formula; symmetry; case; method; remark; result
antipolar orthorhombic HfO₂ (Pbca) with 3.12% of the cations replaced by Nb and 1.56% of the anions by N; -; relaxed lattice parameters and positions (zero stress), one Hf₃₁NbO₆₃N SQS, no configurational averaging; r²SCAN; not checked against measurements; energy relative to the polar o-phase (Pca2_1) -14.7 meV per formula unit
dissociation of adsorbed SiHCl into SiH* and Cl* on Si-terminated Mo₅Si₃(110); -; -; r2SCAN+rVV10//rev-vdW-DF2; not checked against measurements; reaction energy E_rxn, non-interacting separate adsorbates -0.42 eV
tungsten carbide (WC); No. 187; silicon impurity atoms dissolved, chemical potentials bounded by the elemental phases or spontaneous vacancy formation, competing compounds not considered; optB86b-vdW on r2SCAN geometries; the same calculation in r2SCAN missed its lab check; "Q (V_W mechanism, equilibrium, W-rich, from the most stable site) 10.53 eV; equilibrium activation energy Q for diffusion via C vacancies in the W-rich limit, measured from its lowest-energy site 5.31 eV; equilibrium activation energy Q for diffusion via W vacancies in the C-rich limit, measured from its lowest-energy site 9.06 eV; Q (V_C mechanism, equilibrium, C-rich, from the most stable site) 5.80 eV"
diffusion of the interstitial H in bulk L12 Al3Sc; -; -; RPBE; not checked against measurements; migration energy 0.14 eV
O interstitial in low-density amorphous InGaZnO₄ (4.75 g/cm³); -; peroxide site, bond lengths at q = 0: O(1)–Ga 1.91 Å, O(1)–In 2.21 Å, O(2)–Zn 2.06 Å, O(2)–In 2.22 Å; HSE06 (relaxed in HSE06); "a learned potential made the glass; not checked against measurements, and a related check on crystals missed; one site in one model; a lower form of another sort isn't counted"; effective correlation energy U -0.40 eV
bare (100) face of TiN; -; "reaction [C5H4N]* + MoCl5 → Cl* + [C5H4N]MoCl4* at a full inhibitor layer of pyridine (bound by pyridine → C5H4N* + ½ H2; 4.5 per nm²), slab cell with a surface area of 1.78 nm²"; rev-vdW-DF2//r2SCAN+rVV10; "not checked against measurements; a structure isn't fully relaxed; from a constrained structure, not a true saddle"; transition-state energy relative to the separated reactants 1.93 eV
beta-Si₃N₄; No. 176; vacancy–germanium complex (V_N–Ge_Si), q = -2, S = 1/2, 3-fold coordinated N site with a mean Si–N distance of 1.74 Å, approximate Cs symmetry; HSE06; -; "net unpaired spin on all germanium atoms combined 0.34 electrons; net unpaired spin on all nitrogen atoms combined 0.35 electrons; net unpaired spin on all silicon atoms combined 0.31 electrons"
P_Si at the CoSi₂(111)/Ti(0001) coincidence interface (Si-terminated CoSi₂); -; substituting on the most compressed Si site, one solute atom per 0.86 nm², matched at 7:12 surface cells, rotated by 10.9°, Ti strained by -2.2% and -2.2%; r²SCAN; "not checked against measurements; an idealized interface, with no sites tried inside the Ti; the partner has distorted; the host has moments that may be an artifact; the interface was relaxed in a higher electronic state"; segregation energy from substitutional solution in the CoSi₂ bulk (negative when the solute is bound) -0.22 eV
gaseous GaMe2(OPh); -; name: dimethyl(phenoxo)gallium; binary-encounter-Bethe (BEB) theory on Hartree-Fock orbitals with an ωB97M-V threshold; not checked against measurements; "σ_ion (total, electron impact, 70 eV) 22.4 Å²; σ_ion (total, electron impact, 100 eV) 22.0 Å²; σ_ion (total, electron impact, 200 eV) 17.8 Å²; σ_ion (total, electron impact, 500 eV) 10.7 Å²; σ_ion (total, electron impact, 1000 eV) 6.58 Å²"
clean Si(001)-2x1 with its in-plane lattice constant changed by −1.5%; -; "reaction Ge2H6(g) → GeH3* + GeH3* (dissociative adsorption; the two halves go to facing atoms of two dimer rows) at whichever two nearby dimer atoms give the lowest path (bare Si and bare Si), lateral cell area of 2.29 nm²"; r2SCAN+rVV10; a state with two lone dangling bonds may have a lower, spin-polarized form; zero-point energy correction to the reaction energy from the separated reactants to the product 0.05 eV
wurtzite AlN co-doped with Mg (8.33% of cation sites) and Si (8.33% of cation sites); -; (0001) thin film under -3% biaxial strain, one quasirandom Al₄₀Mg₄Si₄N₄₈ supercell, monodomain state; r2SCAN+rVV10; not checked against measurements; "second-order elastic constant C11 450 GPa; second-order elastic constant C12 183 GPa; second-order elastic constant C13 111 GPa; second-order elastic constant C33 449 GPa; second-order elastic constant C44 104 GPa"
free pair of neutral niobium and tellurium atoms; -; ΔE = E_pair − ΣE_atom, lowest electronic state identified; scalar-relativistic MP2; not checked against measurements; "interaction energy ΔE_int at 0.35 Å 8369.1 eV; interaction energy ΔE_int at 0.4 Å 5741.1 eV; interaction energy ΔE_int at 0.45 Å 4117.2 eV; interaction energy ΔE_int at 0.5 Å 3061.1 eV; interaction energy ΔE_int at 0.6 Å 1766.5 eV; interaction energy ΔE_int at 0.7 Å 1029.5 eV"